Formula; System; Method; Remark; Result
O-deficient Al-doped monoclinic HfO₂ (P21/c), 6.25% of cations replaced by Al, 1.56% of O sites vacant to balance the dopant and 1.56% more vacant and uncompensated; relaxed lattice parameters and positions (zero stress), one Hf₃₀Al₂O₆₂ SQS, no configurational averaging; r2SCAN+rVV10; not checked against measurements; "mean static dielectric constant at fixed strain 17.1; mean high-frequency relative permittivity 4.62; smallest eigenvalue of the static εr tensor at zero strain change 14.4; second-largest principal static permittivity at constant strain 17.6; highest principal component of the static clamped-strain permittivity 19.3"
rutile TiO₂–GeO₂ with (001) superlattice ordering; 3 and 1 cation planes in turn, stress-free, space group Amm2, the ideal rutile cell's axes a ≤ b, single domain at 0 K and fixed strain; r2SCAN+rVV10 with PBEsol's Born charges and ε∞; "this method missed its lab check; the cell is polar, so this may be a frozen ferroelectric's response; undoped rutile TiO2 comes out much too soft"; "mean static dielectric constant ε0 79.3; static k value (out of plane) 107; static k-value in the a direction 65.3; static permittivity in the b direction 65.3; static dielectric tensor component εcc 107"
monoclinic Hf₀.₅Zr₀.₅O₂, space group P21/c, doped with calcium (6.25% of cation sites) and containing 3.12% compensating oxygen vacancies; on a (001) polar-phase template at -2% epitaxial strain, in its own energetically favored orientation, one Hf₁₅Zr₁₅Ca₂O₆₂ quasirandom configuration; r²SCAN; not checked against measurements; "mean static dielectric constant at fixed strain 17.6; out-of-plane static permittivity at fixed strain, long axis along the film normal and twofold axis in plane 15.4; mean high-frequency relative permittivity 4.61; smallest eigenvalue of the static εr tensor at zero strain change 15.0; second-largest principal static permittivity at constant strain 18.5; highest principal component of the static clamped-strain permittivity 19.1"
Sn-doped rutile TiO₂ (1 Sn replacing Ti in 8 formula units); monodomain C2/m phase under (001) epitaxial strain of 0%, referred to ideal rutile axes a ≤ b, fixed-strain response at 0 K; GGA-PBEsol; "the same calculation in r2SCAN+rVV10 missed its lab check; undoped rutile TiO2 comes out much too soft"; "mean static dielectric constant ε0 282; zero-frequency dielectric constant for E ⊥ film plane 286; static k-value in the a direction 280; static permittivity in the b direction 280; static dielectric tensor component εcc 286"
polar orthorhombic (space group No. 29) ZrO₂ co-substituted with Gd (3.12% of cation sites) and Sc (3.12% of cation sites) plus compensating O-site vacancies (1.56% of O sites); relaxed lattice parameters and positions (zero stress), one Zr₃₀GdScO₆₃ SQS, no configurational averaging; r²SCAN; -; "mean static dielectric constant at fixed strain 25.7; static dielectric constant along the long a axis at fixed strain 21.6; low-frequency dielectric constant along [010], clamped cell 27.4; static relative permittivity εr along the polar c-axis at constant strain 28.2"
tetragonal (P42/nmc) ZrO2 with Y on 6.25% of the cation sites and Nb on 6.25% of the cation sites; clamped to the polar phase's (001) plane at 0% biaxial strain, in its own lowest orientation, one quasi-random Zr28Y2Nb2O64 cell; r²SCAN; the same calculation in r2SCAN+rVV10 missed its lab check; "mean static dielectric constant at fixed strain 52.2; static κ normal to the film at fixed strain, in-plane fourfold axis 71.9; smallest eigenvalue of the static εr tensor at zero strain change 19.0; second-largest principal static permittivity at constant strain 65.6; highest principal component of the static clamped-strain permittivity 72.1"
P42/nmc tetragonal Hf₀.₅Zr₀.₅O₂ containing 3.12% tellurium on the metal sites; relaxed lattice parameters and positions (zero stress), one Zr₁₆Hf₁₅TeO₆₄ SQS, no configurational averaging; GGA-PBEsol; "the same calculation in r2SCAN+rVV10 missed its lab check; functionals disagree widely"; "mean static dielectric constant at fixed strain 64.7; smallest eigenvalue of the static εr tensor at zero strain change 20.4; second-largest principal static permittivity at constant strain 85.3; highest principal component of the static clamped-strain permittivity 88.6"
rutile TiO2 with 2 Al for Ti and 1 O vacancy in 8 formula units; lowest arrangement found, (110) film strained 50% of the way to the lattice of SnO2, space group P1, the ideal rutile cell's axes a ≤ b, single domain at 0 K and fixed strain; r2SCAN+rVV10 with PBEsol's Born charges and ε∞; "this method missed its lab check; functionals disagree on whether it's polar; the cell is polar, so this may be a frozen ferroelectric's response; undoped rutile TiO2 comes out much too soft"; "mean static dielectric constant ε0 84.1; zero-frequency dielectric constant for E ⊥ film plane 49.5; static k-value in the a direction 60.6; static permittivity in the b direction 66.0; static dielectric tensor component εcc 126"
Co-doped tetragonal (P42/nmc) ZrO₂ with Co on 3.12% of cation sites and compensating vacancies on 1.56% of O sites; relaxed lattice parameters and positions (zero stress), one Zr₃₁CoO₆₃ SQS, no configurational averaging; r²SCAN; the same calculation in r2SCAN+rVV10 missed its lab check; "mean static dielectric constant at fixed strain 55.9; smallest eigenvalue of the static εr tensor at zero strain change 19.0; second-largest principal static permittivity at constant strain 71.7; highest principal component of the static clamped-strain permittivity 77.0"
Mg-Nb co-doped m-ZrO₂ (P21/c), 3.12 cat% Mg and 6.25 cat% Nb; relaxed lattice parameters and positions (zero stress), one Zr₂₉Nb₂MgO₆₄ SQS, no configurational averaging; r²SCAN; -; "mean static dielectric constant at fixed strain 21.0; smallest eigenvalue of the static εr tensor at zero strain change 17.0; second-largest principal static permittivity at constant strain 22.1; highest principal component of the static clamped-strain permittivity 23.9"
polar Pca2₁ phase of Hf₀.₅Zr₀.₅O₂ with 3.12 cat.% Sr and compensating vacancies on 1.56% of O sites; (001) thin film under -2% biaxial strain, one quasirandom Zr₁₆Hf₁₅SrO₆₃ supercell; DFT-LDA; not checked against measurements; "mean static dielectric constant at fixed strain 21.9; out-of-plane static relative permittivity of the film, strain-clamped 24.0; mean high-frequency relative permittivity 5.29; static dielectric constant along the long a axis at fixed strain 19.0; low-frequency dielectric constant along [010], clamped cell 22.6; static relative permittivity εr along the polar c-axis at constant strain 24.0"
P42/nmc tetragonal ZrO₂ containing 12.5% titanium on the metal sites; on a (111) polar-phase template at +2% epitaxial strain, in its own energetically favored orientation, one Zr₂₈Ti₄O₆₄ quasirandom configuration; GGA-PBEsol; "the same calculation in r2SCAN+rVV10 missed its lab check; the tetragonal cell is distorted, and is tetragonal only on average; functionals disagree widely"; "mean static dielectric constant at fixed strain 50.3; static permittivity normal to the film at fixed strain, with its fourfold axis at about 55° to the film's normal 35.6; smallest eigenvalue of the static εr tensor at zero strain change 20.2; second-largest principal static permittivity at constant strain 45.0; highest principal component of the static clamped-strain permittivity 85.7"